Computed values

crystal  space group  system  method  isotropic ⁷Li hyperfine coupling a [MHz]  axial ⁷Li hyperfine coupling b (A∥ = a + 2b) [MHz]  quadrupole coupling eQVzz/h of ⁷Li [MHz]  net spin on the atom (in its Voronoi cell) [electrons]
beta-Ga2O3  C2/m  Li on Ga's site next to a vacancy of O, charge +2, spin 1, on the Ga site with 4 O at a mean 1.84 Å and the O site with 3 Ga at a mean 1.91 Å, about Cs symmetry, nucleus: Li with 3 O at 1.76 to 1.84 Å, part of the defect, 1.84 Å from the atom with the most spin  r²SCAN on HSE06 geometries  -5.37  1.70  -0.42  -0.008